| crystal | symmetry | system | theory | result |
|---|---|---|---|---|
| Ti5Rh4Pt | #123 | - | PBEsol | density of electronic states g(E) within roughly 0.2 eV on either side of the Fermi level 1.150 states/eV per atom |
| (110)-oriented ScAu2Al surface | #225 | 9.2 Å slab | HSE06 | density of electronic states g(E) within roughly 0.2 eV on either side of the Fermi level 0.362 states/eV per atom |
| TiVAl2 | P4/mmm | - | WC | density of electronic states g(E) within roughly 0.2 eV on either side of the Fermi level 0.740 states/eV per atom; average Fermi velocity 3.171 10⁵ m/s |
| MoAlN2 | #156 | - | MVS | density of electronic states g(E) within roughly 0.2 eV on either side of the Fermi level 0.737 states/eV per atom; average Fermi velocity 2.299 10⁵ m/s |
| BaPdZn2 | Cmcm | (001) surface, 3.8 Å film | r2SCAN+SOC | density of electronic states g(E) within roughly 0.2 eV on either side of the Fermi level 0.209 states/eV per atom |
| MnCo4Ga5 | #123 | - | HSE06 | density of electronic states g(E) within roughly 0.2 eV on either side of the Fermi level 0.353 states/eV per atom; spin polarization P close to the Fermi level -24.19 %; largest on-site spin moment 3.504 Bohr magnetons |
| FeNi2 | - | (001) surface slab, thickness ~9 Å, Mn replacing the outermost Fe atoms | r²SCAN | density of electronic states g(E) within roughly 0.2 eV on either side of the Fermi level 0.721 states/eV per atom; spin polarization P close to the Fermi level -60.20 %; largest on-site spin moment 4.068 Bohr magnetons |
| TaRhAl2 | P4/mmm | (110) surface, 16.5 Å film | WC | density of electronic states g(E) within roughly 0.2 eV on either side of the Fermi level 0.458 states/eV per atom |
| AgBrCl | #8 | - | HSE06+D3(BJ) | density of electronic states g(E) within roughly 0.2 eV on either side of the Fermi level 0.617 states/eV per atom; average Fermi velocity 3.846 10⁵ m/s |
| Ca3Mg2In2 | - | (001) film, about 10 Å thick (on the ordered crystal's own axes), with Li for the outermost Ca | HSEsol | density of electronic states g(E) within roughly 0.2 eV on either side of the Fermi level 0.542 states/eV per atom |
| (110)-oriented VW surface | #129 | 8.7 Å slab | PBEsol | density of electronic states g(E) within roughly 0.2 eV on either side of the Fermi level 0.948 states/eV per atom |
| (001)-oriented Ti5Ni6Al surface | #71 | 12.0 Å slab | r²SCAN | density of electronic states g(E) within roughly 0.2 eV on either side of the Fermi level 1.126 states/eV per atom |